Computed values

r2SCAN+rVV10 predicts that Rh_6 on clean monoclinic WO$_3$(001) (lowest-energy 3D or upright configuration) has a closest Rh···Rh contact within the cluster of 2.38 angstrom, a nearest-neighbor distance to a surface O atom of 2.05 angstrom, a Bader charge transfer from the cluster to the support (positive when the cluster loses electrons) of 1.61 e, a μ$_{spin}$(cluster), Hirshfeld of 7.6 μ_B and an energy to detach the cluster from the support with its shape held frozen (positive if bound) of 7.08 eV.